[PET-MAD-S 1.6 (machine-learned potential)] ZrScInAl (I4/mmm): bulk modulus B_0 = 80 GPa